We ran r²SCAN+rVV10 on trigonal CaMg2As2 (10-11) on a cubic InP (100) substrate and found that its work of separation is 0.846 J/m^2, its shortest interatomic distance across the interface is 2.56 angstrom and its dipole-induced potential shift at the interface is -0.858 eV.
When orthorhombic SrZnO2 (100) on a monoclinic LuNbO4 (010) substrate is calculated with r²SCAN+rVV10, the work of separation is 1.14 J/m^2, the shortest interatomic distance across the interface is 2.09 angstrom and the dipole-induced potential shift at the interface is -2.32 eV.
When cubic TmAu (110) on an orthorhombic CaB2O4 (001) substrate is calculated with r²SCAN+rVV10 (remark: this method failed a lab check: work of separation), the work of separation is 0.855 J/m^2.
When the (011) Ti2GaGe3 surface (space group C222) is calculated with r²SCAN, the workfunction is 4.3 eV.